SevenNet-l3i5+D3(BJ) (machine-learned potential) run on LiTeO3F in C2/m (remark: doubtful: it relaxed to a cell whose proportions differ from the given one's by over 8%) finished: lowest optical phonon at the zone centre (negative if imaginary) = 54.44 cm⁻¹
HSE06 run on NbIrCo in P63/mmc, +3.6% axial strain along [11-20] at fixed cross-section finished: lowest optical phonon at the zone centre (negative if imaginary) = 91.78 cm⁻¹
PBEsol run on Zr2N2O in I4/mmm finished: lowest optical phonon at the zone centre (negative if imaginary) = 163.2 cm⁻¹, mean electronic relative permittivity = 5.914, long-wavelength refractive index (mean over directions) = 2.432
rVV10 run on MoVS2Se2 in P3m1 finished: lowest optical phonon at the zone centre (negative if imaginary) = 25.66 cm⁻¹
MACE-MPA-0 (machine-learned potential) run on ordered Mg0.5Cd0.5O in R3m finished: lowest optical phonon at the zone centre (negative if imaginary) = 89.95 cm⁻¹
PBEsol run on BaTl2Te4 in P4/nbm finished: lowest optical phonon at the zone centre (negative if imaginary) = 14.45 cm⁻¹
HSE06 run on ZrIn3 in I4/mmm finished: lowest optical phonon at the zone centre (negative if imaginary) = 78.15 cm⁻¹
HSE06 run on D022 TaAl3, applied [100]–[001] shear of +1.5% finished: lowest optical phonon at the zone centre (negative if imaginary) = 165.2 cm⁻¹
MACE-MPA-0+D3(BJ) (machine-learned potential) run on Ag2N2C2SO in Pm (remark: doubtful: it relaxed to a cell whose proportions differ from the given one's by over 8%) finished: lowest optical phonon at the zone centre (negative if imaginary) = 34.93 cm⁻¹
r2SCAN run on Ba3Bi2 in R-3 finished: lowest optical phonon at the zone centre (negative if imaginary) = 40.04 cm⁻¹, mean lattice thermal conductivity at 300 K = 0.601 W/(m K), lattice thermal conductivity across the c axis at 300 K = 0.620 W/(m K), lattice thermal conductivity along the c axis at 300 K = 0.565 W/(m K), mean lattice thermal conductivity at 300 K with a single isotope of each element = 0.602 W/(m K)
EAM (force field) run on Zr2MoAu in Fm-3m, under biaxial strain of +3% in the (001) plane finished: lowest optical phonon at the zone centre (negative if imaginary) = 97.64 cm⁻¹
PBEsol run on infinite-layer CaCuO2, under biaxial strain of +2% in the (100) plane finished: lowest optical phonon at the zone centre (negative if imaginary) = 60.92 cm⁻¹
LDA run on NbVMn2 in Fm-3m finished: lowest optical phonon at the zone centre (negative if imaginary) = 241.9 cm⁻¹
r2SCAN run on Li2Mg2TlGaO6 in C2 finished: lowest optical phonon at the zone centre (negative if imaginary) = 127.2 cm⁻¹
rigid-ion Morse (force field) run on Mg6TiO8 in Fm-3m finished: lowest optical phonon at the zone centre (negative if imaginary) = 156.1 cm⁻¹
PBEsol run on YbNi2Si2 in I4/mmm, +1.5% (100) biaxial strain, out-of-plane dimension fixed finished: lowest optical phonon at the zone centre (negative if imaginary) = 124.0 cm⁻¹